Simulation summary

Task: estimate the r2SCAN+rVV10 result for SnBrF (space group Pnma, orthorhombic).
Answer: highest zone-centre vibrational wavenumber excluding the longitudinal-optical (LO) shift 320 cm-1, dominant Raman peak position (120–400 cm⁻¹ window) 156 cm-1, Raman efficiency of the most intense line between 120 and 400 cm⁻¹ 1531.9 10⁻⁹ per cm and steradian, total Raman efficiency S_tot in the 120–400 cm⁻¹ window without LO lines 1770.9 10⁻⁹ per cm and steradian and fraction of the full spectrum's integrated Raman intensity due to the strongest line from 120 to 400 cm⁻¹ 56 %